ScAgPdIn (space group F4̄3m, cubic) was studied in LDA (VWN), where its density of states within about 0.2 eV of the Fermi energy equals 0.564 states/eV per atom and its average band velocity magnitude at EF equals 5.212 10⁵ m/s.

ScHf₃Nb₂ (space group P6̄2m, hexagonal) (in the unit cell of ScHf₃Zr₂) was studied in PBEsol+SOC, where its density of states within about 0.2 eV of the Fermi energy equals 1.356 states/eV per atom.

Ti₂Ag₃ (space group C2/m, monoclinic) was studied in DFT-r2SCAN (remark: doubtful: two programs disagree under PBEsol), where its density of states within about 0.2 eV of the Fermi energy equals 0.672 states/eV per atom and its maximum local spin moment equals 1.391 μ_B.

Na3O4F (space group I4/mmm) was studied in DFT-PBEsol, where its density of states within about 0.2 eV of the Fermi energy equals 0.810 states/eV per atom, its GH equals 16.46 GPa, its polycrystalline Young's modulus (Hill) equals 43.50 GPa, its C11 equals 69.04 GPa, its C12 equals 33.71 GPa and its C13 equals 23.55 GPa.